Relaxed structures from a DFT study of an adatom of Cl on free-standing monolayer GaTe

They can include metastable forms and reference structures, such as a clean host or a free molecule. Learned potentials proposed many of the starting structures, and made any amorphous part.

A slab (ClGa72Te72, net moment 1 μB), relaxed in r2SCAN+rVV10:
145
Lattice="24.3866 0 0 -12.1933 21.1194 0 0 0 21" pbc="T T F"
Te -0.009 2.343 6.928
Te 8.124 2.343 6.92
Te 12.189 2.343 6.917
Te 16.253 2.343 6.917
Te 20.318 2.344 6.922
Te 4.056 2.356 6.925
Te -2.038 5.862 6.926
Te 2.024 5.862 6.927
Te 6.091 5.865 6.919
Te 10.156 5.864 6.917
Te 14.221 5.863 6.917
Te 18.285 5.863 6.92
Te -4.07 9.383 6.923
Te -0.007 9.382 6.924
Te 4.057 9.382 6.923
Te 8.122 9.383 6.918
Te 12.188 9.384 6.917
Te 16.253 9.383 6.92
Te -6.104 12.903 6.926
Te -2.039 12.902 6.925
Te 2.026 12.902 6.923
Te 6.09 12.904 6.922
Te 10.152 12.901 6.916
Te 14.222 12.903 6.922
Te -8.136 16.42 6.928
Te -4.072 16.421 6.928
Te -0.007 16.422 6.923
Te 4.059 16.422 6.922
Te 8.128 16.426 6.935
Te 12.18 16.42 6.925
Te -6.092 19.934 6.925
Te -2.036 19.941 6.919
Te 2.027 19.941 6.919
Te 6.088 19.94 6.917
Te 10.149 19.937 6.925
Te -10.179 19.935 6.951
Ga 4.061 -0.002 8.151
Ga 8.132 -0.001 8.182
Ga 24.361 0.001 8.189
Ga 2.019 3.519 8.189
Ga 6.097 3.523 8.181
Ga 10.159 3.518 8.177
Ga 14.222 3.517 8.177
Ga 18.283 3.517 8.179
Ga 22.345 3.517 8.19
Ga -0.009 7.037 8.186
Ga 4.059 7.037 8.183
Ga 8.125 7.038 8.178
Ga 12.189 7.037 8.176
Ga 16.253 7.036 8.179
Ga 20.315 7.036 8.183
Ga -2.039 10.556 8.184
Ga 2.025 10.556 8.183
Ga 6.091 10.557 8.18
Ga 10.156 10.556 8.177
Ga 14.22 10.555 8.179
Ga 18.283 10.555 8.183
Ga -4.071 14.073 8.186
Ga -0.006 14.075 8.183
Ga 4.058 14.076 8.183
Ga 8.124 14.074 8.184
Ga 12.184 14.067 8.181
Ga 16.251 14.072 8.19
Ga -6.104 17.588 8.19
Ga -2.037 17.596 8.183
Ga 2.027 17.596 8.181
Ga 6.089 17.597 8.185
Ga 10.158 17.597 8.203
Ga 14.213 17.576 8.189
Ga -0.003 21.116 8.178
Ga 4.059 21.116 8.178
Ga 8.114 21.116 8.182
Ga 4.133 0.04 10.589
Ga 8.139 0.001 10.608
Ga 24.307 0.02 10.62
Ga 2.021 3.514 10.616
Ga 6.103 3.528 10.608
Ga 10.161 3.52 10.603
Ga 14.223 3.517 10.603
Ga 18.286 3.515 10.605
Ga 22.346 3.517 10.617
Ga -0.008 7.036 10.612
Ga 4.059 7.037 10.609
Ga 8.127 7.041 10.604
Ga 12.19 7.038 10.603
Ga 16.253 7.037 10.605
Ga 20.315 7.036 10.609
Ga -2.039 10.556 10.61
Ga 2.026 10.556 10.609
Ga 6.091 10.557 10.607
Ga 10.156 10.558 10.603
Ga 14.22 10.558 10.605
Ga 18.283 10.555 10.609
Ga -4.071 14.074 10.612
Ga -0.006 14.075 10.609
Ga 4.059 14.076 10.609
Ga 8.124 14.075 10.61
Ga 12.181 14.088 10.605
Ga 16.252 14.074 10.617
Ga 14.203 17.521 10.62
Ga -6.108 17.592 10.616
Ga -2.037 17.596 10.609
Ga 2.028 17.596 10.607
Ga 6.091 17.597 10.611
Ga 10.164 17.6 10.633
Ga 0 21.117 10.604
Ga 4.061 21.115 10.604
Ga 8.131 21.104 10.606
Te -10.178 19.936 11.762
Te -0.009 2.349 11.89
Te 8.13 2.347 11.865
Te 12.191 2.344 11.862
Te 16.253 2.343 11.863
Te 20.314 2.337 11.864
Te 4.069 2.357 11.871
Te -2.04 5.865 11.871
Te 2.027 5.863 11.869
Te 6.096 5.87 11.868
Te 10.158 5.865 11.862
Te 14.22 5.863 11.862
Te 18.283 5.862 11.865
Te -4.071 9.382 11.868
Te -0.006 9.383 11.869
Te 4.059 9.383 11.866
Te 8.125 9.385 11.863
Te 12.188 9.383 11.862
Te 16.25 9.382 11.865
Te -6.102 12.899 11.871
Te -2.038 12.903 11.87
Te 2.026 12.902 11.868
Te 6.09 12.902 11.867
Te 10.156 12.9 11.865
Te 14.214 12.903 11.863
Te -8.131 16.417 11.89
Te -4.07 16.423 11.87
Te -0.005 16.423 11.867
Te 4.058 16.422 11.868
Te 8.121 16.421 11.87
Te 12.177 16.404 11.906
Te -6.085 19.945 11.871
Te -2.029 19.943 11.868
Te 2.029 19.943 11.864
Te 6.089 19.944 11.865
Te 10.135 19.942 11.907
Cl 13.069 19.271 14.084

A slab (ClGa72Te72, charge +1), relaxed in HSE06:
145
Lattice="24.5458 0 0 -12.2729 21.2573 0 0 0 21" pbc="T T F"
Te 0.008 2.39 7.099
Te 4.096 2.365 7.131
Te 8.184 2.363 7.126
Te 12.27 2.363 7.126
Te 16.358 2.365 7.131
Te 20.447 2.389 7.1
Te -2.046 5.911 7.128
Te 2.05 5.911 7.126
Te 6.139 5.906 7.126
Te 10.227 5.904 7.126
Te 14.315 5.906 7.126
Te 18.404 5.911 7.126
Te -4.091 9.449 7.126
Te 0 9.449 7.126
Te 4.09 9.448 7.126
Te 8.181 9.444 7.126
Te 12.272 9.444 7.125
Te 16.364 9.447 7.126
Te -6.135 12.989 7.126
Te -2.046 12.99 7.126
Te 2.044 12.989 7.127
Te 6.133 12.983 7.127
Te 10.227 12.984 7.131
Te 14.322 12.982 7.125
Te -8.176 16.529 7.126
Te -4.089 16.532 7.126
Te -0.002 16.532 7.126
Te 4.085 16.53 7.128
Te 8.161 16.513 7.1
Te 12.293 16.512 7.099
Te -10.199 20.069 7.098
Te -6.128 20.077 7.125
Te -2.045 20.076 7.126
Te 2.037 20.077 7.126
Te 6.109 20.068 7.1
Te 10.228 20.076 7.184
Ga 0.054 0.03 8.307
Ga 20.403 0.03 8.306
Ga 10.228 17.653 8.307
Ga 4.111 0.004 8.376
Ga 8.19 0.005 8.381
Ga 12.265 0.005 8.381
Ga 16.344 0.004 8.377
Ga 6.147 3.549 8.382
Ga 10.227 3.546 8.382
Ga 14.307 3.549 8.381
Ga -2.046 3.551 8.362
Ga 2.059 3.557 8.377
Ga 18.395 3.557 8.377
Ga -4.097 7.092 8.379
Ga 0.005 7.092 8.38
Ga 4.099 7.09 8.382
Ga 8.184 7.084 8.382
Ga 12.269 7.084 8.382
Ga 16.355 7.089 8.381
Ga -6.138 10.628 8.381
Ga -2.046 10.63 8.381
Ga 2.046 10.628 8.382
Ga 6.137 10.619 8.382
Ga 10.227 10.615 8.382
Ga 14.318 10.619 8.381
Ga -8.179 14.163 8.379
Ga -4.09 14.17 8.38
Ga -0.002 14.17 8.381
Ga 4.087 14.163 8.38
Ga 8.176 14.152 8.378
Ga 12.279 14.151 8.376
Ga -10.22 17.71 8.361
Ga -6.128 17.715 8.378
Ga -2.046 17.715 8.381
Ga 2.036 17.715 8.38
Ga 6.129 17.71 8.363
Ga 4.129 0.008 10.831
Ga 8.192 0.006 10.833
Ga 12.262 0.006 10.833
Ga 16.326 0.008 10.832
Ga 0.243 0.14 10.756
Ga 20.213 0.139 10.756
Ga 10.227 3.546 10.834
Ga -2.045 3.554 10.815
Ga 2.071 3.57 10.832
Ga 6.15 3.55 10.834
Ga 14.304 3.55 10.833
Ga 18.383 3.57 10.832
Ga -4.097 7.093 10.831
Ga 0.005 7.093 10.831
Ga 4.101 7.091 10.834
Ga 8.185 7.083 10.834
Ga 12.269 7.083 10.834
Ga 16.353 7.091 10.833
Ga -6.138 10.628 10.833
Ga -2.046 10.63 10.832
Ga 2.046 10.628 10.834
Ga 6.136 10.616 10.834
Ga 10.227 10.612 10.834
Ga 14.318 10.616 10.833
Ga 8.171 14.134 10.832
Ga 12.284 14.133 10.831
Ga -8.178 14.162 10.83
Ga -4.089 14.17 10.832
Ga -0.002 14.17 10.833
Ga 4.087 14.163 10.831
Ga 10.227 17.433 10.757
Ga -10.216 17.707 10.813
Ga -6.127 17.715 10.83
Ga -2.046 17.715 10.834
Ga 2.036 17.715 10.831
Ga 6.126 17.708 10.815
Te 10.227 20.077 11.56
Te 0.006 2.389 12.102
Te 4.098 2.365 12.086
Te 8.185 2.363 12.091
Te 12.27 2.363 12.091
Te 16.357 2.366 12.086
Te 20.448 2.389 12.101
Te -2.046 5.9 12.078
Te 2.051 5.915 12.091
Te 6.139 5.906 12.091
Te 10.227 5.904 12.091
Te 14.315 5.906 12.091
Te 18.404 5.915 12.09
Te -4.09 9.448 12.088
Te -0.001 9.448 12.088
Te 4.09 9.448 12.091
Te 8.181 9.444 12.091
Te 12.273 9.444 12.091
Te 16.364 9.447 12.09
Te -6.135 12.991 12.088
Te -2.046 12.99 12.088
Te 2.044 12.991 12.089
Te 6.129 12.98 12.091
Te 10.227 12.982 12.086
Te 14.326 12.98 12.09
Te -8.185 16.535 12.077
Te -4.091 16.532 12.088
Te 0 16.532 12.088
Te 4.094 16.535 12.078
Te 8.16 16.513 12.102
Te 12.296 16.511 12.099
Te -10.197 20.066 12.098
Te -6.124 20.075 12.09
Te -2.046 20.076 12.09
Te 2.033 20.075 12.091
Te 6.109 20.068 12.101
Cl 10.214 20.091 13.902

A slab (ClGa72Te72, charge +1), relaxed in HSE06:
145
Lattice="24.5458 0 0 -12.2729 21.2573 0 0 0 21" pbc="T T F"
Te 4.114 2.375 6.634
Te 8.191 2.366 6.632
Te 12.273 2.361 6.631
Te 16.355 2.366 6.633
Te 20.432 2.374 6.636
Te 0 2.514 6.633
Te 6.145 5.91 6.632
Te 10.231 5.906 6.629
Te 14.315 5.906 6.63
Te 18.401 5.909 6.633
Te 0 9.445 6.635
Te 8.182 9.447 6.631
Te 12.273 9.444 6.63
Te 16.363 9.447 6.631
Te -4.091 9.453 6.628
Te 4.092 9.453 6.628
Te -6.132 12.988 6.629
Te -2.045 12.991 6.637
Te 2.046 12.991 6.637
Te 6.132 12.988 6.629
Te 10.227 12.98 6.634
Te 14.318 12.981 6.634
Te -4.093 16.534 6.636
Te 0.001 16.533 6.637
Te 4.093 16.534 6.638
Te 12.273 16.507 6.638
Te -10.096 20 6.634
Te 10.096 20 6.636
Te -2.04 20.073 6.628
Te 2.041 20.073 6.629
Te -2.052 5.908 6.66
Te 2.053 5.909 6.659
Te -8.182 16.526 6.662
Te 8.182 16.525 6.664
Te -6.129 20.079 6.66
Te 6.129 20.08 6.663
Ga 0.001 0 7.053
Ga 8.213 0.011 7.893
Ga 12.273 0.002 7.887
Ga 16.333 0.011 7.895
Ga 4.168 0.062 7.941
Ga 20.379 0.061 7.944
Ga 2.138 3.578 7.94
Ga 6.172 3.563 7.898
Ga 10.238 3.551 7.889
Ga 14.308 3.55 7.889
Ga 18.374 3.562 7.899
Ga 22.409 3.577 7.942
Ga 0 7.1 7.908
Ga 4.116 7.106 7.893
Ga 8.194 7.09 7.888
Ga 12.273 7.085 7.888
Ga 16.352 7.09 7.889
Ga 20.43 7.105 7.893
Ga -2.047 10.63 7.891
Ga 2.047 10.63 7.891
Ga 6.139 10.627 7.887
Ga 10.229 10.615 7.89
Ga 14.316 10.616 7.889
Ga 18.407 10.627 7.887
Ga 8.177 14.139 7.896
Ga 12.272 14.131 7.901
Ga 16.369 14.139 7.895
Ga -4.09 14.169 7.892
Ga 0 14.171 7.892
Ga 4.09 14.169 7.893
Ga 10.243 17.619 7.945
Ga 14.303 17.62 7.943
Ga -6.123 17.706 7.909
Ga -2.043 17.714 7.892
Ga 2.043 17.714 7.893
Ga 6.124 17.706 7.911
Ga 8.209 0.006 10.343
Ga 12.274 0.001 10.34
Ga 16.339 0.006 10.346
Ga 14.31 3.55 10.341
Ga 10.236 3.55 10.341
Ga 4.11 7.105 10.343
Ga 8.193 7.089 10.341
Ga 12.273 7.086 10.34
Ga 16.353 7.09 10.341
Ga 20.436 7.104 10.343
Ga -2.047 10.63 10.344
Ga 2.047 10.63 10.344
Ga 6.139 10.628 10.34
Ga 10.23 10.617 10.342
Ga 14.317 10.617 10.342
Ga 18.408 10.627 10.34
Ga 8.176 14.146 10.346
Ga 16.371 14.145 10.345
Ga -4.09 14.169 10.344
Ga 0 14.171 10.343
Ga 4.09 14.169 10.345
Ga -2.043 17.714 10.344
Ga 2.044 17.714 10.345
Ga 4.114 0.032 10.392
Ga 20.433 0.033 10.394
Ga 2.086 3.546 10.391
Ga 22.459 3.545 10.392
Ga 6.161 3.556 10.352
Ga 18.386 3.557 10.354
Ga 0 7.097 10.356
Ga 12.273 14.144 10.355
Ga -6.126 17.707 10.357
Ga 6.127 17.708 10.359
Ga 10.247 17.677 10.395
Ga 14.301 17.679 10.393
Te 4.12 2.378 11.639
Te 8.195 2.365 11.6
Te 12.273 2.362 11.595
Te 16.351 2.365 11.601
Te 20.426 2.379 11.643
Te -2.064 5.927 11.595
Te 2.064 5.927 11.594
Te 6.146 5.914 11.599
Te 10.231 5.907 11.597
Te 14.315 5.907 11.598
Te 18.4 5.914 11.6
Te 8.182 9.447 11.595
Te 12.273 9.443 11.598
Te 16.364 9.447 11.596
Te -4.095 9.455 11.6
Te 0 9.454 11.604
Te 4.095 9.456 11.6
Te -6.131 12.982 11.601
Te -2.045 12.99 11.596
Te 2.045 12.99 11.596
Te 6.131 12.983 11.601
Te 10.224 12.977 11.602
Te 14.323 12.977 11.602
Te -8.172 16.506 11.596
Te -4.085 16.529 11.605
Te 0 16.532 11.597
Te 4.085 16.529 11.606
Te 8.172 16.507 11.598
Te 12.274 16.499 11.644
Te -6.107 20.081 11.594
Te -2.036 20.075 11.6
Te 2.037 20.075 11.601
Te 6.109 20.08 11.597
Te 0 2.603 11.761
Te -10.017 19.955 11.764
Te 10.02 19.956 11.762
Ga 0.002 0 12.19
Cl -12.265 21.255 14.372

A slab (ClGa72Te72, net moment 1 μB), relaxed in HSE06:
145
Lattice="24.5458 0 0 -12.2729 21.2573 0 0 0 21" pbc="T T F"
Te -0.003 2.361 6.897
Te 4.088 2.372 6.892
Te 8.181 2.361 6.889
Te 12.273 2.361 6.885
Te 16.364 2.361 6.885
Te 20.455 2.362 6.89
Te -2.046 5.903 6.891
Te 2.043 5.903 6.894
Te 6.135 5.906 6.888
Te 10.227 5.905 6.885
Te 14.318 5.904 6.884
Te 18.409 5.905 6.886
Te -4.092 9.447 6.889
Te -0.002 9.446 6.89
Te 4.089 9.447 6.889
Te 8.18 9.447 6.885
Te 12.272 9.447 6.883
Te 16.364 9.447 6.885
Te -6.138 12.99 6.891
Te -2.047 12.99 6.89
Te 2.044 12.99 6.889
Te 6.135 12.991 6.888
Te 10.224 12.989 6.883
Te 14.319 12.99 6.888
Te -8.185 16.531 6.895
Te -4.094 16.532 6.894
Te -0.002 16.532 6.889
Te 4.091 16.532 6.889
Te 8.186 16.536 6.9
Te 12.266 16.531 6.893
Te -10.239 20.07 6.92
Te -6.129 20.069 6.891
Te -2.045 20.075 6.888
Te 2.045 20.075 6.886
Te 6.134 20.074 6.886
Te 10.222 20.071 6.894
Ga 4.093 0.001 8.117
Ga 8.188 0.002 8.143
Ga 12.275 0 8.139
Ga 16.363 0 8.138
Ga 20.447 0 8.143
Ga 2.04 3.545 8.149
Ga 6.141 3.547 8.143
Ga 10.23 3.544 8.138
Ga 14.319 3.543 8.137
Ga 18.407 3.543 8.139
Ga 22.495 3.544 8.148
Ga -0.003 7.086 8.145
Ga 4.09 7.086 8.142
Ga 8.183 7.087 8.138
Ga 12.273 7.086 8.136
Ga 16.363 7.085 8.138
Ga 20.452 7.086 8.141
Ga -2.047 10.628 8.142
Ga 2.044 10.628 8.142
Ga 6.136 10.629 8.14
Ga 10.227 10.628 8.137
Ga 14.317 10.627 8.138
Ga 18.408 10.627 8.14
Ga -4.092 14.168 8.144
Ga -0.001 14.17 8.142
Ga 4.09 14.171 8.142
Ga 8.182 14.169 8.143
Ga 12.269 14.164 8.141
Ga 16.362 14.167 8.147
Ga -6.139 17.708 8.149
Ga -2.046 17.714 8.143
Ga 2.045 17.713 8.14
Ga 6.134 17.714 8.144
Ga 24.528 0.003 8.152
Ga 10.229 17.715 8.161
Ga 14.312 17.696 8.152
Ga 4.163 0.042 10.581
Ga 8.195 0.003 10.595
Ga 12.277 0 10.591
Ga 16.365 -0.001 10.591
Ga 24.471 0.024 10.608
Ga 2.04 3.542 10.601
Ga 10.232 3.545 10.591
Ga 14.32 3.543 10.59
Ga 18.409 3.542 10.592
Ga 22.495 3.545 10.602
Ga 6.146 3.553 10.595
Ga -0.003 7.086 10.597
Ga 4.091 7.086 10.595
Ga 8.185 7.089 10.591
Ga 12.274 7.087 10.589
Ga 16.363 7.086 10.591
Ga 20.452 7.086 10.594
Ga -2.047 10.628 10.595
Ga 2.044 10.628 10.595
Ga 6.136 10.629 10.593
Ga 10.227 10.63 10.589
Ga 14.317 10.63 10.59
Ga 18.408 10.626 10.593
Ga -4.092 14.169 10.597
Ga -0.001 14.17 10.595
Ga 4.09 14.171 10.594
Ga 8.182 14.169 10.595
Ga 12.266 14.181 10.593
Ga 16.363 14.167 10.601
Ga 14.302 17.638 10.608
Ga -6.141 17.71 10.601
Ga -2.046 17.714 10.595
Ga 2.045 17.713 10.593
Ga 6.135 17.715 10.597
Ga 10.234 17.717 10.617
Ga 8.186 21.247 10.595
Te 8.187 2.365 11.846
Te 12.275 2.362 11.842
Te 16.363 2.361 11.842
Te 20.45 2.358 11.844
Te -2.049 5.908 11.849
Te 2.045 5.905 11.849
Te 6.14 5.911 11.847
Te 10.229 5.906 11.842
Te 14.318 5.905 11.842
Te 18.407 5.904 11.844
Te -4.093 9.447 11.846
Te -0.001 9.448 11.848
Te 4.09 9.448 11.846
Te 8.183 9.449 11.843
Te 12.272 9.447 11.841
Te 16.361 9.447 11.843
Te -6.136 12.986 11.849
Te -2.046 12.99 11.847
Te 2.044 12.99 11.846
Te 6.135 12.989 11.846
Te 10.227 12.987 11.844
Te 14.313 12.989 11.842
Te -4.092 16.533 11.848
Te -0.001 16.533 11.846
Te 4.089 16.532 11.846
Te 8.178 16.531 11.849
Te -10.244 20.067 11.756
Te -2.038 20.076 11.847
Te 2.047 20.076 11.844
Te 6.133 20.077 11.845
Te -0.005 2.371 11.866
Te 4.1 2.376 11.855
Te -8.177 16.524 11.867
Te 12.261 16.514 11.885
Te -6.119 20.077 11.854
Te 10.206 20.075 11.884
Cl 13.248 19.464 14.117

A slab (ClGa72Te72, net moment 1 μB), relaxed in HSE06:
145
Lattice="24.5458 0 0 -12.2729 21.2573 0 0 0 21" pbc="T T F"
Te 8.182 2.364 6.639
Te 12.274 2.361 6.637
Te 16.365 2.364 6.64
Te 6.139 5.904 6.637
Te 10.229 5.905 6.635
Te 14.318 5.904 6.636
Te 18.408 5.903 6.64
Te -4.091 9.45 6.634
Te 0 9.446 6.638
Te 8.182 9.447 6.635
Te 12.274 9.446 6.634
Te 16.364 9.447 6.637
Te 4.09 9.45 6.631
Te -6.134 12.99 6.635
Te -2.046 12.991 6.639
Te 2.045 12.991 6.638
Te 6.134 12.989 6.632
Te 10.23 12.989 6.637
Te 14.317 12.989 6.639
Te -4.092 16.534 6.64
Te 0 16.534 6.639
Te 4.092 16.534 6.639
Te -2.044 20.075 6.635
Te 2.044 20.075 6.635
Te 0.001 2.381 6.674
Te 4.091 2.362 6.652
Te 20.456 2.361 6.655
Te -2.049 5.902 6.657
Te 2.049 5.903 6.656
Te -8.185 16.531 6.657
Te 8.185 16.531 6.656
Te 12.272 16.533 6.652
Te -10.212 20.067 6.669
Te -6.136 20.08 6.658
Te 6.137 20.08 6.658
Te 10.211 20.066 6.675
Ga 4.094 0.003 7.907
Ga 8.193 0.004 7.893
Ga 12.273 -0.001 7.889
Ga 16.354 0.003 7.894
Ga 20.451 0.003 7.912
Ga 2.052 3.546 7.91
Ga 6.14 3.545 7.896
Ga 10.229 3.545 7.89
Ga 14.318 3.544 7.89
Ga 18.407 3.544 7.898
Ga 22.496 3.545 7.911
Ga 0 7.09 7.899
Ga 4.1 7.094 7.89
Ga 8.185 7.086 7.888
Ga 12.274 7.085 7.888
Ga 16.362 7.086 7.89
Ga 20.447 7.093 7.893
Ga -6.136 10.629 7.889
Ga -2.046 10.628 7.891
Ga 2.046 10.628 7.89
Ga 6.136 10.629 7.886
Ga 10.229 10.626 7.888
Ga 14.318 10.626 7.889
Ga -4.092 14.171 7.892
Ga 0 14.172 7.891
Ga 4.091 14.171 7.89
Ga 8.18 14.159 7.89
Ga 12.273 14.167 7.896
Ga 16.366 14.16 7.893
Ga -6.133 17.712 7.901
Ga -2.046 17.715 7.892
Ga 2.046 17.715 7.892
Ga 6.133 17.712 7.9
Ga 10.228 17.707 7.91
Ga 14.317 17.709 7.907
Ga 0.001 0 7.957
Ga 8.196 0.001 10.344
Ga 12.273 -0.002 10.342
Ga 16.35 0.001 10.344
Ga 6.148 3.549 10.349
Ga 10.231 3.545 10.342
Ga 14.316 3.545 10.343
Ga -4.099 7.097 10.343
Ga 4.101 7.099 10.34
Ga 8.186 7.087 10.34
Ga 12.274 7.085 10.341
Ga 16.361 7.086 10.343
Ga -6.135 10.629 10.342
Ga -2.046 10.629 10.344
Ga 2.046 10.629 10.343
Ga 6.136 10.629 10.338
Ga 10.229 10.624 10.34
Ga 14.318 10.624 10.342
Ga -8.176 14.158 10.343
Ga -4.091 14.171 10.345
Ga 0 14.172 10.343
Ga 4.091 14.171 10.343
Ga 8.176 14.156 10.34
Ga 12.273 14.158 10.349
Ga -2.046 17.715 10.345
Ga 2.045 17.714 10.345
Ga 4.104 0.029 10.36
Ga 20.446 0.025 10.365
Ga 2.076 3.541 10.363
Ga 18.4 3.548 10.352
Ga 22.474 3.538 10.364
Ga 0.001 7.089 10.35
Ga -6.135 17.714 10.352
Ga 6.134 17.712 10.351
Ga 10.244 17.689 10.363
Ga 14.299 17.688 10.36
Te 4.11 2.373 11.627
Te 8.19 2.363 11.598
Te 12.273 2.361 11.594
Te 16.357 2.362 11.599
Te 20.439 2.371 11.628
Te -2.059 5.92 11.594
Te 2.062 5.923 11.593
Te 6.142 5.912 11.597
Te 10.23 5.906 11.594
Te 14.317 5.906 11.595
Te 18.405 5.911 11.599
Te 8.182 9.448 11.591
Te 12.273 9.445 11.594
Te 16.365 9.448 11.593
Te -4.093 9.454 11.598
Te 0 9.452 11.599
Te 4.094 9.455 11.596
Te -6.132 12.985 11.599
Te -2.045 12.991 11.595
Te 2.045 12.991 11.594
Te 6.132 12.984 11.597
Te 10.224 12.982 11.597
Te 14.322 12.983 11.598
Te -8.177 16.514 11.594
Te -4.089 16.532 11.6
Te 0 16.533 11.595
Te 4.088 16.531 11.599
Te 8.175 16.51 11.593
Te 12.273 16.511 11.627
Te -6.117 20.082 11.595
Te -2.039 20.075 11.6
Te 2.039 20.075 11.599
Te 6.117 20.08 11.595
Te 0.003 2.608 11.775
Te -10.019 19.956 11.761
Te 10.017 19.951 11.774
Ga -0.002 0.002 12.169
Cl -12.269 21.255 14.369

A slab (ClGa72Te72, charge -1), relaxed in r2SCAN+rVV10:
145
Lattice="24.3866 0 0 -12.1933 21.1194 0 0 0 21" pbc="T T F"
Te 4.054 2.347 6.901
Te 8.124 2.343 6.898
Te 12.194 2.344 6.895
Te 16.263 2.343 6.898
Te 20.333 2.346 6.903
Te -2.026 5.855 6.919
Te 2.027 5.855 6.918
Te 6.093 5.866 6.902
Te 10.159 5.867 6.895
Te 14.228 5.867 6.895
Te 18.294 5.866 6.902
Te -4.063 9.387 6.91
Te 0 9.383 6.914
Te 4.063 9.387 6.91
Te 8.128 9.39 6.902
Te 12.193 9.393 6.899
Te 16.259 9.39 6.902
Te -6.103 12.916 6.919
Te -2.035 12.907 6.914
Te 2.035 12.908 6.914
Te 6.104 12.916 6.919
Te 10.157 12.915 6.904
Te 14.231 12.915 6.904
Te -4.077 16.426 6.919
Te 0 16.424 6.91
Te 4.077 16.426 6.919
Te -6.101 19.936 6.901
Te -2.034 19.943 6.902
Te 2.035 19.943 6.902
Te 6.102 19.937 6.903
Te 0 2.304 6.979
Te -8.165 16.447 6.979
Te 8.164 16.446 6.979
Te 12.194 16.448 6.986
Te -10.179 19.935 6.984
Te 10.18 19.936 6.985
Ga 4.076 0.006 8.188
Ga 20.313 0.005 8.19
Ga 2.035 3.509 8.194
Ga 6.086 3.514 8.158
Ga 10.158 3.518 8.151
Ga 14.229 3.517 8.151
Ga 18.3 3.514 8.159
Ga 22.353 3.509 8.194
Ga -4.061 7.035 8.165
Ga 0 7.035 8.176
Ga 4.061 7.035 8.165
Ga 8.126 7.041 8.156
Ga 12.193 7.044 8.151
Ga 16.261 7.041 8.156
Ga -6.098 10.564 8.166
Ga -2.032 10.559 8.17
Ga 2.032 10.559 8.17
Ga 6.098 10.564 8.166
Ga 10.161 10.572 8.159
Ga 14.226 10.572 8.159
Ga -4.068 14.081 8.177
Ga 0 14.079 8.17
Ga 4.069 14.082 8.177
Ga 8.139 14.083 8.194
Ga 12.194 14.069 8.192
Ga 16.248 14.083 8.194
Ga -6.105 17.606 8.193
Ga -2.037 17.598 8.166
Ga 2.037 17.598 8.165
Ga 6.105 17.606 8.194
Ga -4.074 21.113 8.158
Ga 0.001 21.116 8.156
Ga 4.075 21.113 8.159
Ga 10.183 17.613 8.299
Ga 14.204 17.614 8.301
Ga 12.194 21.092 8.3
Ga 2.034 3.505 10.62
Ga 6.081 3.508 10.584
Ga 10.157 3.517 10.577
Ga 14.229 3.517 10.577
Ga 18.306 3.509 10.585
Ga 22.354 3.506 10.62
Ga -4.062 7.036 10.592
Ga 0 7.033 10.602
Ga 4.062 7.036 10.591
Ga 8.126 7.041 10.582
Ga 12.193 7.044 10.577
Ga 16.261 7.041 10.582
Ga -6.098 10.563 10.592
Ga -2.032 10.559 10.596
Ga 2.033 10.559 10.596
Ga 6.098 10.563 10.592
Ga 10.163 10.578 10.586
Ga 14.224 10.578 10.586
Ga -4.069 14.082 10.603
Ga 0 14.08 10.596
Ga 4.07 14.082 10.603
Ga 8.141 14.085 10.62
Ga 16.246 14.086 10.62
Ga 12.194 14.161 10.611
Ga -6.108 17.607 10.62
Ga -2.037 17.599 10.592
Ga 2.036 17.598 10.592
Ga 6.107 17.607 10.62
Ga -8.202 21.076 10.607
Ga -4.081 21.111 10.584
Ga 0 21.115 10.581
Ga 4.082 21.111 10.585
Ga 8.202 21.077 10.609
Ga 10.201 17.624 10.739
Ga 14.184 17.624 10.741
Ga 12.194 21.07 10.741
Te 8.128 2.346 11.833
Te 12.193 2.347 11.832
Te 16.258 2.346 11.834
Te 6.099 5.862 11.838
Te 10.162 5.866 11.832
Te 14.225 5.866 11.833
Te 18.288 5.863 11.839
Te -4.067 9.384 11.847
Te 4.067 9.384 11.847
Te 8.133 9.385 11.839
Te 12.193 9.386 11.835
Te 16.254 9.385 11.839
Te 0 16.429 11.847
Te -2.034 19.95 11.839
Te 2.034 19.95 11.839
Te 4.073 2.335 11.853
Te 20.314 2.335 11.854
Te 0 2.361 11.894
Te -2.035 5.869 11.859
Te 2.036 5.869 11.858
Te 0 9.387 11.853
Te -6.095 12.901 11.859
Te -2.031 12.905 11.853
Te 2.032 12.905 11.853
Te 6.096 12.901 11.859
Te 10.174 12.904 11.855
Te 14.213 12.904 11.855
Te -8.116 16.419 11.895
Te -4.06 16.427 11.859
Te 4.06 16.427 11.859
Te 8.115 16.418 11.895
Te -6.102 19.959 11.853
Te 6.102 19.958 11.854
Te 12.192 16.403 12.016
Te -10.14 19.958 12.019
Te 10.141 19.957 12.018
Cl 12.2 18.784 14.105
